At the DFT-LDA level, monoclinic (P21/c) HfO2 with Sr on 6.25% of the cation sites and Nb on 12.5% of the cation sites (stress-free, one quasi-random Hf26Nb4Sr2O64 cell) (remark: not checked against measurements) shows a shortest axis of the pseudocubic unit cell of 5.070 Å, a second-longest pseudocubic lattice parameter of 5.158 Å and a pseudocubic long-axis length of 5.211 Å. At the r2SCAN+rVV10 level, polar orthorhombic (Pca21) Hf$_{0.5}$Zr$_{0.5}$O$_2$ with Sr on 3.12% of the cation sites and compensating vacancies on 1.56% of the O sites (-1% biaxial strain relative to the polar phase's (001) plane, lowest-energy orientation for this phase, one Zr$_{16}$Hf$_{15}$SrO$_{63}$ SQS cell) (remark: not checked against measurements) shows a shortest axis of the pseudocubic unit cell of 4.996 Å, a second-longest pseudocubic lattice parameter of 5.120 Å and a pseudocubic long-axis length of 5.209 Å. According to DFT (PBEsol), antipolar orthorhombic (Pbca) ZrO2 with S on 3.12% of the anion sites (stress-free, Zr32O62S2 cell) (remark: not checked against measurements) has a shortest axis of the pseudocubic unit cell of 5.047 Å, a second-longest pseudocubic lattice parameter of 5.094 Å and a pseudocubic long-axis length of 5.289 Å. At the r2SCAN+rVV10 level, t-Hf$_{0.5}$Zr$_{0.5}$O$_2$:Tm (P42/nmc) with 12.5% Tm on the cation sublattice and 3.12% charge-compensating V_O on the O sublattice (fully relaxed, single Hf$_{14}$Zr$_{14}$Tm$_4$O$_{62}$ SQS) (remark: not checked against measurements) shows a shortest axis of the pseudocubic unit cell of 5.102 Å, a second-longest pseudocubic lattice parameter of 5.104 Å and a pseudocubic long-axis length of 5.137 Å. According to HSE06 hybrid DFT, tetragonal (P42/nmc) Hf0.75Zr0.25O2 with Ca on 6.25% of the cation sites and compensating vacancies on 3.12% of the O sites (stress-free, one quasi-random Hf23Zr7Ca2O62 cell) (remark: not checked against measurements; the tetragonal cell is distorted, and is tetragonal only on average) has a shortest axis of the pseudocubic unit cell of 5.098 Å, a second-longest pseudocubic lattice parameter of 5.105 Å and a pseudocubic long-axis length of 5.155 Å. At the r2SCAN meta-GGA level, barium-doped Hf$_{0.5}$Zr$_{0.5}$O$_2$, antipolar orthorhombic phase (Pbca), 3.12% of cation sites doped, 1.56% of oxygen sites vacant as compensation (-2% biaxial strain relative to the polar phase's (111) plane, lowest-energy orientation for this phase, one Zr$_{16}$Hf$_{15}$BaO$_{63}$ SQS cell) (remark: not checked against measurements) shows a shortest axis of the pseudocubic unit cell of 5.003 Å, a second-longest pseudocubic lattice parameter of 5.083 Å and a pseudocubic long-axis length of 5.236 Å. According to r2SCAN+rVV10, polar orthorhombic (Pca21) ZrO$_2$ (in-plane cell vectors of the polar phase's (101) plane scaled by +2% biaxial strain, own orientation of lowest energy) (remark: not checked against measurements) has a shortest axis of the pseudocubic unit cell of 5.091 Å, a second-longest pseudocubic lattice parameter of 5.162 Å and a pseudocubic long-axis length of 5.281 Å. At the r2SCAN+rVV10 level, P21/c Hf$_{0.25}$Zr$_{0.75}$O$_2$ with 3.12% of the cations replaced by Si (fully relaxed, single Zr$_{24}$Hf$_7$SiO$_{64}$ SQS) (remark: not checked against measurements) shows a shortest axis of the pseudocubic unit cell of 5.143 Å, a second-longest pseudocubic lattice parameter of 5.178 Å and a pseudocubic long-axis length of 5.328 Å. At the DFT (PBEsol) level, polar orthorhombic (Pca21) HfO$_2$ with Ca on 6.25% of the cation sites and compensating vacancies on 3.12% of the O sites (+2% biaxial strain relative to the polar phase's (111) plane, lowest-energy orientation for this phase, one Hf$_{30}$Ca$_2$O$_{62}$ SQS cell) (remark: not checked against measurements) shows a shortest axis of the pseudocubic unit cell of 5.064 Å, a second-longest pseudocubic lattice parameter of 5.115 Å and a pseudocubic long-axis length of 5.274 Å. According to DFT (PBEsol), Al-substituted tetragonal ZrO$_2$ (P42/nmc) at 12.5% of cation sites with compensating vacancies at 3.12% of O sites, in a clustered configuration with the dopants on neighbouring sites (supercell of Zr$_{28}$Al$_4$O$_{62}$, σ$_{ij}$ = 0 for all components) (remark: not checked against measurements) has a shortest axis of the pseudocubic unit cell of 5.052 Å, a second-longest pseudocubic lattice parameter of 5.052 Å and a pseudocubic long-axis length of 5.168 Å. At the r2SCAN+rVV10 level, polar orthorhombic (Pca21) ZrO2 with Ti on 12.5% of the cation sites (clamped to the polar phase's (001) plane at 0% biaxial strain, in its own lowest orientation, one quasi-random Zr28Ti4O64 cell) (remark: not checked against measurements) shows a shortest axis of the pseudocubic unit cell of 5.017 Å, a second-longest pseudocubic lattice parameter of 5.057 Å and a pseudocubic long-axis length of 5.260 Å. At the DFT (PBEsol) level, (Ba, W)-codoped t-HfO$_2$ (P42/nmc) with dopants on 6.25% and 6.25% of cation sites, respectively (fully relaxed, single Hf$_{28}$Ba$_2$W$_2$O$_{64}$ SQS) (remark: not checked against measurements; the tetragonal cell is distorted, and is tetragonal only on average) shows a shortest axis of the pseudocubic unit cell of 5.114 Å, a second-longest pseudocubic lattice parameter of 5.137 Å and a pseudocubic long-axis length of 5.192 Å. At the r2SCAN+rVV10 level, polar orthorhombic (Pca21) ZrO2 with Er on 6.25% of the cation sites and compensating vacancies on 1.56% of the O sites (clamped to the polar phase's (111) plane at -2% biaxial strain, in its own lowest orientation, one quasi-random Zr30Er2O63 cell) (remark: not checked against measurements) shows a shortest axis of the pseudocubic unit cell of 5.051 Å, a second-longest pseudocubic lattice parameter of 5.080 Å and a pseudocubic long-axis length of 5.230 Å. According to r2SCAN meta-GGA, antipolar orthorhombic (Pbca) HfO2 with Sn on 6.25% of the cation sites (clamped to the polar phase's (001) plane at +2% biaxial strain, in its own lowest orientation, one quasi-random Hf30Sn2O64 cell) (remark: not checked against measurements) has a shortest axis of the pseudocubic unit cell of 4.928 Å, a second-longest pseudocubic lattice parameter of 5.128 Å and a pseudocubic long-axis length of 5.360 Å. At the DFT-LDA level, monoclinic Hf$_{0.5}$Zr$_{0.5}$O$_2$, space group P21/c, with Al on 6.25% and P on 6.25% of cation sites (fully relaxed, single Hf$_{14}$Zr$_{14}$Al$_2$P$_2$O$_{64}$ SQS) (remark: not checked against measurements; a more distorted form of the stress-free monoclinic phase is lower) shows a shortest axis of the pseudocubic unit cell of 5.091 Å, a second-longest pseudocubic lattice parameter of 5.101 Å and a pseudocubic long-axis length of 5.263 Å. At the DFT-LDA level, neodymium-doped HfO$_2$, antipolar orthorhombic phase (Pbca), 6.25% of cation sites doped, 1.56% of oxygen sites vacant as compensation (-2% biaxial strain relative to the polar phase's (001) plane, lowest-energy orientation for this phase, one Hf$_{30}$Nd$_2$O$_{63}$ SQS cell) (remark: not checked against measurements) shows a shortest axis of the pseudocubic unit cell of 4.900 Å, a second-longest pseudocubic lattice parameter of 5.102 Å and a pseudocubic long-axis length of 5.210 Å. According to r2SCAN meta-GGA, monoclinic Hf$_{0.5}$Zr$_{0.5}$O$_2$, space group P21/c, with Y on 12.5% and Mo on 6.25% of cation sites (fully relaxed, single Hf$_{13}$Zr$_{13}$Y$_4$Mo$_2$O$_{64}$ SQS) (remark: not checked against measurements) has a shortest axis of the pseudocubic unit cell of 5.162 Å, a second-longest pseudocubic lattice parameter of 5.225 Å and a pseudocubic long-axis length of 5.336 Å. According to DFT-LDA, non-polar orthorhombic (Pbcn) HfO2 with Mg on 6.25% of the cation sites and Nb on 12.5% of the cation sites (stress-free, one quasi-random Hf26Nb4Mg2O64 cell) (remark: not checked against measurements) has a shortest axis of the pseudocubic unit cell of 4.881 Å, a second-longest pseudocubic lattice parameter of 5.098 Å and a pseudocubic long-axis length of 5.565 Å. At the r2SCAN meta-GGA level, polar orthorhombic (Pca21) Hf$_{0.5}$Zr$_{0.5}$O$_2$ with Ca on 6.25% of the cation sites and compensating vacancies on 3.12% of the O sites (+2% biaxial strain relative to the polar phase's (001) plane, lowest-energy orientation for this phase, one Hf$_{15}$Zr$_{15}$Ca$_2$O$_{62}$ SQS cell) (remark: not checked against measurements) shows a shortest axis of the pseudocubic unit cell of 5.009 Å, a second-longest pseudocubic lattice parameter of 5.158 Å and a pseudocubic long-axis length of 5.378 Å. At the DFT (PBEsol) level, antipolar orthorhombic (Pbca) ZrO2 with Mg on 6.25% of the cation sites and compensating vacancies on 3.12% of the O sites (clamped to the polar phase's (001) plane at +2% biaxial strain, in its own lowest orientation, one quasi-random Zr30Mg2O62 cell) (remark: not checked against measurements) shows a shortest axis of the pseudocubic unit cell of 4.951 Å, a second-longest pseudocubic lattice parameter of 5.157 Å and a pseudocubic long-axis length of 5.332 Å. According to DFT (PBEsol), antipolar orthorhombic (Pbca) ZrO2 with Ba on 6.25% of the cation sites and compensating vacancies on 3.12% of the O sites (clamped to the polar phase's (111) plane at -2% biaxial strain, in its own lowest orientation, one quasi-random Zr30Ba2O62 cell) (remark: not checked against measurements) has a shortest axis of the pseudocubic unit cell of 4.995 Å, a second-longest pseudocubic lattice parameter of 5.114 Å and a pseudocubic long-axis length of 5.264 Å. At the DFT-LDA level, cerium-doped ZrO$_2$, antipolar orthorhombic phase (Pbca), dopant concentration 6.25% of cation sites (+2% biaxial strain relative to the polar phase's (001) plane, lowest-energy orientation for this phase, one Zr$_{30}$Ce$_2$O$_{64}$ SQS cell) (remark: not checked against measurements) shows a shortest axis of the pseudocubic unit cell of 4.931 Å, a second-longest pseudocubic lattice parameter of 5.144 Å and a pseudocubic long-axis length of 5.334 Å. According to DFT (PBEsol), O-deficient Sr-doped monoclinic Hf$_{0.5}$Zr$_{0.5}$O$_2$ (P21/c), 3.12% of cations replaced by Sr, 1.56% of O sites vacant to balance the dopant and 3.12% more vacant and uncompensated (fully relaxed, single Zr$_{16}$Hf$_{15}$SrO$_{61}$ SQS) (remark: not checked against measurements) has a shortest axis of the pseudocubic unit cell of 5.112 Å, a second-longest pseudocubic lattice parameter of 5.204 Å and a pseudocubic long-axis length of 5.274 Å. At the r2SCAN meta-GGA level, orthorhombic antipolar Hf$_{0.5}$Zr$_{0.5}$O$_2$ (space group No. 61, Pbca) containing yttrium on 6.25% and phosphorus on 6.25% of its cation sites (fully relaxed, single Hf$_{14}$Zr$_{14}$Y$_2$P$_2$O$_{64}$ SQS) (remark: not checked against measurements) shows a shortest axis of the pseudocubic unit cell of 5.085 Å, a second-longest pseudocubic lattice parameter of 5.109 Å and a pseudocubic long-axis length of 5.248 Å.